First-principles data

With r2SCAN-D4/SMD//B3LYP-D4, we obtain for HF-induced Hf–N bond rupture in the oxidized hafnium nitride surface model Hf(OH)3-NHHf(OH)3 under aqueous conditions (3 additional explicit water molecules, 1 M etchant, pathway in which the metal first binds the incoming group) (remark: this method missed its lab check; rough, as its top isn't a saddle; the metal has fewer neighbors than in many solids, so may react far more easily than its film; the metal may hold too few waters; ωB97M-V's barriers on metals are below measured ones; forms with a further bridge, which can be much lower, were left out) a Gibbs energy barrier at 25 °C (largest rise from the reactants or any minimum reached first) of 43.6 kJ/mol and a log10 of the Eyring rate per bond in s⁻¹ (25 °C, 1 mol/L of etchant) of 5.2.